With DFT-PBEsol, we obtain for a (001) film of RhAsTe (about 12 Å thick, with Sb for the outermost As) a mean distance to the closest neighbouring atom of 2.494 Å, a thickness between the outermost atoms of 11.09 Å and a distance from a substituted site to the nearest host atom in the film of 2.538 Å.